Within rev-vdW-DF2, a single Nb dopant replacing a host atom 3.7 Å under the Rh(100) surface is found to have a signed vertical distance of Nb above the clean slab's top atoms of -3.73 angstrom, a Nb displacement from the ideal lattice site of 0.00 angstrom, a nearest Nb–Rh separation of 2.70 angstrom, a QTAIM charge of Nb of 1.36 e and a maximal displacement magnitude among host atoms of 0.08 angstrom.